| compound | symmetry | case | method | remark | net spin moment [μB per atom] | expt. |
|---|---|---|---|---|---|---|
| orthorhombic PtCr2O4 | Imma, #74 | - | PBE+U | - | 0.96 | - |
| ZnMnTe2 | Cm | - | DFT (PBEsol) | - | 0.00 | - |
| trigonal SrMgMnF6 | P-31c, #163 | - | r2SCAN meta-GGA | - | 0.56 | - |
| Mg3FeB8 | Cmmm | - | DFT (PBE) | - | 0.11 | - |
| tetragonal IrCoAl2 | P4/mmm, #123 | - | DFT (PBE) | - | 0.07 | - |
| monoclinic Li3Co4SbO8 | C2/m, #12 | - | r2SCAN meta-GGA | - | 0.00 | - |
| trigonal SrMn2As2 | P-3m1, #164 | - | DFT (PBEsol) | not the ground state | 0.92 | - |
| tetragonal MnAu2 | I4/mmm, #139 | - | DFT (PBE) | - | 1.35 | saturation moment per atom 1.16 μB (tetragonal, in a saturating field, field-induced ferromagnetic state, extrapolated to infinite field and 0 K, magnetization) |
| LuNi5 | P6/mmm | - | r2SCAN meta-GGA | - | 0.32 | - |
| VCo2Pb | Fm-3m | - | r2SCAN meta-GGA | - | 0.75 | - |
| SrCaFeNbO6 | F-43m | - | AM05 | not the ground state | 0.47 | - |
| tetragonal Nb2CuCo | P4/mmm, #123 | uniaxial [110] strain of -1% | DFT (PBE) | - | 0.00 | - |